orthorhombic BaY2CoO5 (Pnma, orthorhombic) was studied in r2SCAN+U, where its magnetic moment equals 0.00 μB per atom.